Calculated properties

At the LDA level, ZrTa2Se4Te2 (P3m1, trigonal) shows a calculated band gap of 0.0 eV.